DFT results

Crystal	Space group	Functional	Permittivity at 633 nm (ε1)	Permittivity at 633 nm (ε2)
rhombohedral Nb2V3Cr	No. 166	r2SCAN	1.6	40
cubic TaWMoCr	No. 216	r2SCAN	3.7	25
hexagonal BaScZn4	No. 191	r2SCAN	-2.1	14
monoclinic TiSbS4	No. 10	r²SCAN+rVV10	5.3	5.9
tetragonal YRhBi2	No. 139	r²SCAN+rVV10	-4.6	14
Pr3NiGa10	Pmmm	r2SCAN	4.2	28
tetragonal Ca2Pt4GeAs3	No. 115	r2SCAN	-5.8	12
Sr2GaAl	P21/m	r2SCAN	-0.41	11